First-principles data

C2CuN2Se2 (space group C2/m) / r2SCAN+D3(BJ)-ATM / mean atomic volume: 17.9 Å³/atom
monoclinic MgSrBa2Te4 (space group P2/m) / HSE06 / calculated band gap: 2.18 eV
C6H14Cl4CoP2 (space group P21/c) / r2SCAN+D3(BJ) / d_avg (P site to first-shell neighbours): 1.394 Å
cubic IrKCs2O6 (space group Fm-3m) / SOGGA11-X / calculated E_g (direct): 3.230 eV
tetragonal Mg3Ti4 (space group I4/mmm) / r²SCAN / ρ_calc: 3.276 g cm⁻³ / mean nearest-neighbour (NN) spacing: 2.831 Å / cell length a: 2.861 Å / c-axis length: 32.73 Å / avg. NN distance at the Mg site (12 neighbors): 3.097 Å
orthorhombic PdRh6Fe (space group Pmm2) / MACE-MPA-0 (machine-learned potential) (remark: not the ground state) / mean atomic volume: 14.1 Å³/atom
orthorhombic Co2Mg4YSr (space group Amm2) / HSE06 (remark: doubtful: a missing or small moment may come from starting with too little spin, or none) / density of states within about 0.2 eV of the Fermi energy: 0.597 states/eV per atom
tetragonal SnZrSi2O8 (space group I-4), +3% biaxial strain parallel to (001) / SevenNet-0 (machine-learned potential) / E_strained − E_unstrained: 21.20 meV atom⁻¹ / avg. in-plane stress (+ = tension): 10.69 GPa
monoclinic Sn4Ni3 (space group C2/m), -3.6% strain along [100], no Poisson relaxation / PBEsol (remark: doubtful: the average over energy may be far from the value at the Fermi level itself, and can even change the other way) / density of states within about 0.2 eV of the Fermi energy: 0.390 states/eV per atom
cubic AlPdZrLi (space group P-43m) / LDA / calculated band gap: 0.00 eV
hexagonal In2Mg2O5 (space group P6_3/mmc) / PBEsol / lowest zone-center optical phonon frequency (negative if imaginary): 39.07 1/cm
tetragonal Ga5H9 (space group I4mm), external pressure of 0.5 GPa / evGW0@r2SCAN / calculated E_g (direct): 4.718 eV / median optical excitation energy: 7.746 eV
orthorhombic AuBa2N (space group Cmcm), +1% biaxial strain parallel to (001) / MACE-MPA-0 (machine-learned potential) / E_strained − E_unstrained: 1.180 meV atom⁻¹ / avg. in-plane stress (+ = tension): 0.652 GPa
tetragonal UAg2O4 (space group I4/mmm) / HSE06 / conduction-band effective mass: 0.54 m_0
Cs2UBr6 (space group Fm-3m) / TM (remark: doubtful) / density of states within about 0.2 eV of the Fermi energy: 1.049 states/eV per atom / spin polarization near the Fermi level: 100 %
hexagonal In3Ru2Ti3 (space group P-62m) / HSE06 (remark: doubtful: it includes the strain energy of another functional's geometry) / formation energy: -0.44 eV atom⁻¹